First-principles data

With HSE06 (relaxed in HSE06) + transition-state theory with r²SCAN prefactors, we obtain for oxygen vacancy (V_O) in amorphous gallium zinc oxide with Ga:Zn = 1:5 (realization no. 7 of the 150-atom cell) (remark: a learned potential made the glass; not checked against measurements; corrected for the glass's own relaxation) a log10 of the defect diffusivity in cm²/s, charge +2, 100 °C of -22.6, a log10 of the defect diffusivity in cm²/s, charge +2, 200 °C of -18.1, a log10 of the defect diffusivity in cm²/s, charge +2, 300 °C of -15.2 and a log10 of the defect diffusivity in cm²/s, charge +2, 400 °C of -13.2.

With r2SCAN, we obtain for interfacial S at coincident Mo(110)/w-AlN(000-1) (N-terminated) (substituting on the most open Mo site, one solute atom per 0.84 nm², matched at 6:5 surface cells, rotated by 19.5°, AlN strained by 1.4% and -0.6%) (remark: not checked against measurements; an idealized interface, with no sites tried inside the AlN) a segregation energy relative to a substitutional site in bulk Mo (negative = favorable segregation) of 0.07 eV.

Calculations on a Si vacancy with added 3 H near the interface of Si4O5N2 on Si(001) (1.0 Å into the Si from interface 1) with HSE06 (remark: one site in one model) yield a net magnetic moment (spin only) in charge state +1 of 0.00 Bohr magnetons.

Calculations on interstitial Co in 3C-SiC (space group F-43m) (charge +1, 2 unpaired electrons) with HSE06 (remark: from a small supercell, whose images affect the defect strongly) yield a distance from Co to each of its 4th through 6th closest Si neighbors of 2.36 Å and a k_stretch(Co–Si) for the 4th–6th nearest Si of 3.7 eV/Å².

With HSE06-D3(BJ)//r²SCAN+rVV10 with a CCSD(T) cluster correction, we obtain for the etch step (*Si)(*SiH)2SiI + I(g) → (*SiH)2SiI2 + *Si• (I• breaking the Si-Si back bond) on Si(110) terminated with one H per outermost Si atom (periodic surface cell, 1.25 nm² in area) (remark: this method missed its lab check on barriers; semilocal DFT tends to lower or remove radicals' barriers) an intrinsic activation energy (relative to the adsorbed reactant) of 0.83 eV and a barrier height for the reverse reaction of 0.72 eV.

Calculations on an Al atom (bonded to 4 O at 1.87 to 1.94 Å and 1 Sn at 2.66 Å; 1.3 Å from the defect's centre; 0.6 Å into the amorphous Al2O3 from the interface) at a regular Sn-Al bond with added H (charge +1; 0.3 Å into the SnO from the interface) in a stack of a-Al2O3 on SnO(001) with HSE06 on HSE06+D3(BJ) geometries (remark: one small model of the interface; the passivant doesn't stay bonded at the defect; the named bond stays whole, and another breaks) yield an IAO atomic charge of aluminum in the electronic ground state of 1.04 e.

Calculations on the IrF6·CH3C(O)OH adduct preceding gas-phase protolysis to Ir(CH3C(O)O)F5 and HF (2S + 1 = 4) with PW6B95-D3(BJ)//ωB97X-D3(BJ) (remark: not checked against measurements; strong spin-orbit coupling is left out) yield a relative enthalpy at 298 K (vs. separated reactants) of 11.7 kJ/mol.

With r²SCAN with semicore states, we obtain for a Zn atom (bonded to 4 O at 1.85 to 2.05 Å) in amorphous In-Zn oxide (In:Zn = 1:1) (defect-free, quenched sample 6) (remark: such values missed their lab check; a learned potential made the glass) a nuclear quadrupole coupling constant C_Q of ⁶⁷Zn of -27.0 MHz.

With HSE06-D3(BJ)//r²SCAN+rVV10, we obtain for the etch step (*Ge)(*GeH)2Ge• + Br2(g) → (*Ge)(*GeH)2GeBr + Br(g) (the dangling bond taking Br from Br2) on Ge(110), with one H on each top Ge atom (1.36 nm² cell) (remark: this method missed its lab check on barriers; its electronic state is in doubt; no saddle was found; semilocal DFT tends to lower or remove radicals' barriers; the barrier from the intact adsorbed state is unknown) a largest forward energy span between any two states of the reaction profile, including desorption of 0.44 eV.

Calculations on OH adsorbed on hydroxylated α-Al2O3(0001), with 5.1 terminal OH and 5.1 bridging OH per nm² (coverage 0.73 per nm², reacted: OH2 (with H from the surface, on Al)) with rev-vdW-DF2//r²SCAN+rVV10 (remark: not checked against measurements; other products may be lower) yield an energy of reactive adsorption from the gas phase, negative for exothermic adsorption of -1.61 eV.

With r²SCAN+rVV10 on rev-vdW-DF2 geometries, we obtain for an ordered monolayer of the phosphonic acid C8H19O3P (R-PO(OH)2 → RPO3* + H2, R = octyl) on Ag(111) (clean surface) (grafting density 3.97 molecules/nm², 2 per simulation cell) (remark: this kind of calculation missed its lab check; such changes were mostly too negative) a work function shift relative to the uncoated surface of 0.71 eV.

Calculations on the reactant complex of the gas-phase insertion WH2Cp2 + SiHCl → WH(SiH2Cl)Cp2 (singlet) with ωB97M-V//ωB97X-D3(BJ) (remark: not checked against measurements) yield a relative enthalpy at 298 K (vs. separated reactants) of -82.4 kJ/mol.

Calculations on the P_{Si}-O_{i} complex in beta-trisilicon tetranitride (net spin moment: 0 μB for charge +1, 1 μB for charge 0, metastable defect configuration for charge +1) with r2SCAN (remark: it has rearranged away from the named sites; the pair isn't bound at some charges; one charge would lose its carrier to a band; from an extrapolated curve; such values missed their lab check) yield a Franck–Condon shift d_FC in charge state +1, from the geometry of charge state 0 of 1.19 eV.

Calculations on a GaSe multilayer of 4 layers with stacking sequence AbbA, BccB, CbbC, BaaB (stacking written from the bottom layer up, anion sites capitalized) with optB86b-vdW (remark: not checked against measurements; sensitive to the choice of valence shells) yield a vdW gap d_vdW between layers 1 and 2 from the bottom (atomic plane to atomic plane) of 3.207 Å, a vdW gap d_vdW between layers 2 and 3 from the bottom (atomic plane to atomic plane) of 3.242 Å and a vdW gap d_vdW between layers 3 and 4 from the bottom (atomic plane to atomic plane) of 3.206 Å.

With r2SCAN, we obtain for wurtzite-type AlN with magnesium substituted on 8.33% and silicon on 8.33% of the cation sites ((0001)-oriented film at +2% epitaxial strain, biaxial, one Al40Mg4Si4N48 special quasirandom structure, uniform switching through the hexagonal layered (h-BN-type) phase) (remark: not checked against measurements) a ferroelectric switching energy barrier of 284.3 meV per formula unit, a relative energy of the reversed state (initial state = 0, dopants not redistributed) of 2.2 meV per formula unit and a P_s = ΔP/2 along the c axis of 125.8 μC/cm².

With r²SCAN+rVV10, we obtain for one Cs atom on a free-standing octahedral (1T) HfSe2 monolayer missing one Se atom from its upper face (TS for passing through the sheet) (remark: the spin state depends on the k-mesh) a Hirshfeld-partitioned spin magnetization on Cs of 0.00 Bohr magnetons and a total magnetisation of 1 Bohr magnetons.

Calculations on a shorted capacitor of wurtzite Al0.67Sc0.33N (0001) between Mo(110) electrodes (8 cation planes thick, ordered alloy with zigzag chains of the rarer cation, at -1% biaxial strain, bcc Mo strained to fit the film, abrupt single-domain model) with r²SCAN+rVV10 (remark: not checked against measurements) yield a minimum in-plane principal strain applied to the electrode to match the film (positive for tension) of -5.3 % and a higher principal misfit strain in the electrode fitted to the film (+ tensile, − compressive) of 2.6 %.

With r²SCAN+rVV10, we obtain for the band of the antisymmetric Ru-N stretch of N bonded to two C and two Ru (mixed with the skeletal bend at N bonded to two C and two Ru; one mode per cell) at the reacting site after the step NMe2* → MeN=CH2* + H* (earlier: NMe2 is adsorbed alone) on bare (0001)-oriented Ru (computational cell 1.0 nm² in area) (remark: not checked against measurements; the product may have lower forms) an infrared intensity per cell for polarization perpendicular to the surface of 0.0 km/mol.

Calculations on a C atom (in C4H12N2Ti; bonded to 3 H and N; C-N 1.44 Å) of the adsorbed product of the step Ti(NMe2)3* → Ti(NMe2)2* + NMe2* (earlier: Ti(NMe2)4 dissociates at its bond to NMe2) on adsorbate-free Mo (110) facet (at a coverage of 0.89/nm²) with PBEsol ΔSCF on r²SCAN+rVV10 geometries (remark: not checked against measurements; the product may have lower forms; the hole is probably overscreened in this small cell) yield a core-level C 1s binding-energy shift (relative to C bonded to 3 H and N in gaseous Ti(NMe2)4, a mean over 8 such atoms, after adding the adsorbate-free surface's work function) of -0.50 eV.

Calculations on a parallel bilayer of Bi2SeTe2 with its upper layer shifted 7/12 of the cell's long diagonal from AbCaB BcAbC stacking (sites lettered from the bottom, anions in capitals, AbCaB CaBcA is at 1/3) with r²SCAN+rVV10 (remark: not checked against measurements) yield an energy relative to AbCaB CaBcA stacking of 26.50 meV per unit cell and a vertical distance between the nearest atomic planes of adjacent layers of 3.328 Å.

Calculations on R3m-phase InGaZnO4 doped on the Ga site at Sc/(Sc + Ga) = 11.1 at.% (1.4×10²¹ Sc atoms/cm³) (Ga and Zn on separate crystal planes, periodically arranged neutral dopants, cell fixed to the undoped r2SCAN one, spin-orbit interaction omitted) with TASK on r²SCAN geometries (remark: not checked against measurements) yield a zone-folding-corrected conduction-band group velocity relative to the undoped band's, at the Fermi level that one electron per dopant would give of 0.99, a spectral weight of the unfolded conduction band at the level corresponding to one electron per dopant of 96 %, a Sc character of the conduction band at the Fermi level corresponding to one electron per dopant of 0.8 % and a percentage contribution of the replaced atom to the undoped conduction band, at the level it would fill to if each dopant gave one electron of 2.1 %.

Calculations on a C atom (in C9H24HfN3; bonded to 3 H and N; one of 3 alike) of the adsorbed product of the step Hf(NEtMe)4 → Hf(NEtMe)3* + NEtMe* on bare α-quartz SiO2(0001), closed by siloxane bridges (at a coverage of 0.70/nm²) with HSE06 ΔSCF on r²SCAN+rVV10 geometries (remark: its lab check passed, but had no case like this; the product may have lower forms) yield a C 1s core-level binding energy (CLBE, from the surface's pre-adsorption vacuum level, aligned to one measured peak) of 291.14 eV.

With r²SCAN ΔSCF on HSE06 geometries, we obtain for an added N atom (bonded to 3 Ge at 1.89 to 2.01 Å; 1.1 Å into the Ge from the interface) at a Ge dangling bond (backed by three Ge) with N in place of the Ge (charge 0; 1.1 Å into the Ge from the interface) in a stack of Al2O3 on Ge(001) (remark: atoms' shifts narrowly missed their lab check; one small model of the interface) a N 1s peak position in binding energy (zero at the Ge VBM, one-point experimental calibration) of 396.85 eV.

Calculations on a Zn atom (bonded to 4 O; 2.25 Å from the defect) at an O vacancy holding two H (charge 0; as two H on metals; the missing O was bonded to 1 In, 1 Ga and 1 Zn; nearest metals Zn at 2.1 Å, Ga at 2.2 Å, In at 2.6 Å, Ga at 2.8 Å and Zn at 3.1 Å) in a-InGaZnO (In:Ga:Zn = 1:4:1) with HSE06 on r²SCAN geometries (remark: such values missed their lab check; a learned potential made the glass) yield a nuclear quadrupole coupling constant C_Q of ⁶⁷Zn of 14.1 MHz.

Calculations on the band of the C-C stretch of CH3 bonded to C (one mode per cell) at the reacting site before the step Et* + H* → C2H6 (earlier: C2H6 dissociates at a bond to H) on bare (111)-oriented Ir (computational cell 1.0 nm² in area) with rev-vdW-DF2 (remark: such values missed their lab check in r2SCAN+rVV10) yield a harmonic vibrational frequency of 1001 cm-1.

With HSE06, we obtain for the Zr_{Hf}-V_{O} complex in hafnium(IV) oxide (space group Pca2_1) (charge +1, spin 1/2, on the O site with 3 Hf at a mean 2.10 Å, about C1 symmetry, nucleus: O with 4 Hf at 2.09 to 2.34 Å, 4.46 Å from the atom with the most spin) (remark: the electron may be partly the host's own) a smallest-magnitude principal value of the ¹⁷O hyperfine tensor of -8.86 MHz, a principal component of A(¹⁷O) with the second-largest magnitude of -8.97 MHz, a largest-magnitude principal value of the ¹⁷O hyperfine tensor of -21.0 MHz and an A_iso^core(¹⁷O) of 2.71 MHz.

Calculations on the reactant-side complex (gas-phase protolysis, PtCl2(CO)2 + CH3SH → Pt(CH3S)Cl(CO)2 + HCl) (calculated as a singlet) with ωB97M-V//ωB97X-D3(BJ) (remark: not checked against measurements) yield a relative enthalpy at 298 K (vs. separated reactants) of -22.4 kJ/mol.

Calculations on the molecular N2 interstitial defect in amorphous GaZnO (Ga/Zn = 2/1) (mean over sites next to voids) with r²SCAN + transition-state theory (remark: a learned potential made the glass; not checked against measurements; a lower hop is often missed; one hop doesn't show how mobile it is) yield a log10 of the hop frequency (s⁻¹) of N2 over its lowest migration barrier at 100 °C, q = 0 of -6.0, a log10 of the hop frequency (s⁻¹) of N2 over its lowest migration barrier at 250 °C, q = 0 of -0.8 and a log10 of the hop frequency (s⁻¹) of N2 over its lowest migration barrier at 400 °C, q = 0 of 2.1.

Calculations on diffusion of Mg along the Ru(0001)–TiN(111) coincidence boundary, TiN being Ti-terminated (16:13 coincidence cell, rotation angle 13.9°, TiN strained by 0.3% and 0.3%) with PBEsol (remark: the same calculation in r2SCAN missed its lab check; an idealized interface) yield a migration energy of the Mg–vacancy pair on Ru sites along [2-1-10] of 2.40 eV and a migration energy of the Mg–vacancy pair on Ru sites along [01-10] of 2.40 eV.

Calculations on the A step (close-packed, with a square microfacet) on the (111) surface of Co (space group Fm-3m) (unreconstructed, one layer high, from the vicinal (223) surface with terraces 9.9 Å wide, for the Co atom with 7 neighbours within 2.94 Å) with PBEsol yield an outward displacement from the bulk position normal to the vicinal surface of -0.11 Å, a mean bond strain with respect to the bulk crystal of -2.0 %, a centre of the occupied d band (ε_d − E_F) of -2.03 eV and a magnetic moment on the atom of 1.82 Bohr magnetons.

With DD-PBE0 on HSE06 geometries, we obtain for Fe on Ga's site next to In on Ga's site in wurtzite GaN (space group P63mc) (charge +1, spin 2, about Cs symmetry, nucleus: Ga with 4 N at 1.94 to 1.98 Å, 3.17 Å from the atom with the most spin, mean of 2 alike) a C_Q(⁶⁹Ga) of 11.4 MHz and a Voronoi atomic spin population ρ of 0.010 electrons.

With HSE06 ΔSCF on r²SCAN geometries, we obtain for an O atom (of a hydroxyl; neighbours In at 2.17 Å (which has 6 O), In at 2.27 Å (5 O), Zn at 2.34 Å (5 O); H at 0.986 Å; 0.99 Å from the defect) at interstitial H (charge -1; as a hydroxyl; nearest metals Ga at 2.4 Å, In at 2.6 Å, In at 2.7 Å, In at 2.7 Å and In at 3.2 Å) in a-InGaZnO (In:Ga:Zn = 10:1:1) (remark: a learned potential made the glass; metals trap two of the electrons, and in HSE06 such forms are almost never as stable as charge +1; includes a lasting rearrangement of the glass; without the cell's charged background, about 0.2 eV higher per unit of positive charge) an O 1s BE shift vs. mean O BE of the defect-free film of 1.01 eV.